Computed values

When the (11-20) surface of GaAlNP (space group P3m1) (5.3 Å film) is calculated with rSCAN (remark: doubtful: it includes the strain energy of another functional's geometry), the surface formation energy is 0.8 J/m². We ran PET-OMAD-S (machine-learned potential) on NiFeB$_2$(0 1 0) (space group Pmc2$_1$, no. 26) (11.7 Å thick film) and found that its surface formation energy is 2.9 J/m². When fcc Ni(1 1 1) (16.3 Å thick film) is calculated with LDA (remark: doubtful: it includes the strain energy of another functional's geometry), the surface formation energy is 2.5 J/m². Experiment gives Ni (fcc, Fm-3m) a mean surface energy of 2.27 J/m² (best value, extrapolated to 0 K). We ran PBE on the (110) surface of BC2N (space group P2221) (10.2 Å film) (remark: doubtful: it includes the strain energy of another functional's geometry) and found that its surface formation energy is 3.0 J/m². When the (11-20) surface of CdZnS2 (space group P3m1) (3.9 Å film) is calculated with PBE+D3(BJ) (remark: doubtful: it includes the strain energy of another functional's geometry), the surface formation energy is 0.5 J/m². When the (110) surface of LaNO4 (space group I41/amd) (7.5 Å film) is calculated with MACE-MPA-0 (machine-learned potential), the surface formation energy is 0.6 J/m². When B3 AlAs(1 1 0) (18.1 Å thick film) is calculated with PBEsol, the surface formation energy is 0.8 J/m². When the (11-20) surface of Ga2AlNP2 (space group P3m1) (7.3 Å film) is calculated with MACE-MPA-0 (machine-learned potential), the surface formation energy is 0.5 J/m². We ran rigid-ion Morse (force field) on the (010) surface of monoclinic ZrO2 (space group P21/c) (5.2 Å film) and found that its surface formation energy is 3.8 J/m². As measured, ZrO2 (monoclinic, P21/c) has a mean surface energy of 3.4 J/m² (surface enthalpy, anhydrous surface, averaged over facets, calorimetry on nanoparticles). When the (0001) surface of δ-Al3Ni2 (space group P-3m1) (9.7 Å film) is calculated with PET-OMat-S (machine-learned potential), the surface formation energy is 1.7 J/m². We ran AM05 on Ta$_4$HfC$_5$(1 0 0) (space group C2/m, no. 12) (18.2 Å thick film) (remark: doubtful: it includes the strain energy of another functional's geometry) and found that its surface formation energy is 4.0 J/m². We ran SevenNet-0 (machine-learned potential) on the (010) surface of wolframite-type InVO4 (space group P2/c) (5.7 Å film) and found that its surface formation energy is 0.2 J/m². When face-centered cubic Cs(1 1 0) (8.1 Å thick film) is calculated with PBEsol, the surface formation energy is 0.1 J/m². We ran LDA on the (010) surface of Ag3Zn (space group C2/m) (4.3 Å film) and found that its surface formation energy is 1.3 J/m². When the (110) surface of Pd (space group Fm-3m) (9.7 Å film) is calculated with CHGNet 0.3.0 (machine-learned potential), the surface formation energy is 1.2 J/m². Experiment gives Pd (fcc, Fm-3m) a mean surface energy of 2.1 J/m². When the (010) surface of WSiGe (space group Cmmm) (4.0 Å film) is calculated with r2SCAN (remark: doubtful: it includes the strain energy of another functional's geometry), the surface formation energy is 2.0 J/m². We ran PET-OMat-S (machine-learned potential) on Ni$_2$Pt(0 0 1) (space group P2/m, no. 10) (18.8 Å thick film) and found that its surface formation energy is 1.5 J/m². When LuLa$_3$O$_6$(0 1 0) (space group Cm, no. 8) (7.7 Å thick film) is calculated with PBE (remark: doubtful: it includes the strain energy of another functional's geometry), the surface formation energy is 0.9 J/m². We ran SevenNet-l3i5 (machine-learned potential) on CdMgS$_2$(11$\bar{2}$0) (space group P3m1, no. 156) (8.1 Å thick film) and found that its surface formation energy is 0.4 J/m². We ran PBEsol on the (010) surface of HfTaSi (space group Amm2) (3.5 Å film) (remark: doubtful: it includes the strain energy of another functional's geometry) and found that its surface formation energy is 2.3 J/m². We ran PET-OMat-S (machine-learned potential) on Al$_2$GaP$_3$(11$\bar{2}$0) (space group P3m1, no. 156) (7.7 Å thick film) and found that its surface formation energy is 0.8 J/m². When Cu3Au-type PtNi$_3$(1 1 1) (8.4 Å thick film) is calculated with MEAM (force field), the surface formation energy is 1.6 J/m². When PtGe$_4$(1 0 1) (space group P4/nbm, no. 125) (7.6 Å thick film) is calculated with PBEsol, the surface formation energy is 0.7 J/m². We ran PBEsol on Al$_4$GaAs$_3$Sb$_2$(11$\bar{2}$0) (space group R3m, no. 160) (8.3 Å thick film) and found that its surface formation energy is 0.6 J/m². We ran PET-MAD-S 1.6 (machine-learned potential) on TlMgLi$_2$(1 1 0) (space group Fm$\bar{3}$m, no. 225) (4.7 Å thick film) and found that its surface formation energy is 0.6 J/m². We ran PBEsol on NbTiC$_2$(10$\bar{1}$0) (space group R$\bar{3}$m, no. 166) (4.5 Å thick film) and found that its surface formation energy is 4.3 J/m². When In$_2$NSb(11$\bar{2}$0) (space group R3m, no. 160) (7.8 Å thick film) is calculated with r2SCAN (remark: doubtful: it includes the strain energy of another functional's geometry), the surface formation energy is 0.2 J/m². We ran PBE on the (11-20) surface of hexagonal WO3 (space group P6/mmm) (12.4 Å film) and found that its surface formation energy is 1.2 J/m². We ran PBE on Sn$_2$CuNi$_3$(11$\bar{2}$0) (space group P$\bar{6}$m2, no. 187) (6.5 Å thick film) and found that its surface formation energy is 0.9 J/m². When NiPtSi$_2$(1 1 0) (space group P4mm, no. 99) (6.9 Å thick film) is calculated with PBE, the surface formation energy is 0.8 J/m². We ran PBE on Ni$_2$FeMn(1 1 0) (space group P4/mmm, no. 123) (5.6 Å thick film) and found that its surface formation energy is 2.0 J/m². When the (10-10) surface of MoC (space group P63/mmc) (10.0 Å film) is calculated with PET-OMat-S (machine-learned potential), the surface formation energy is 2.1 J/m².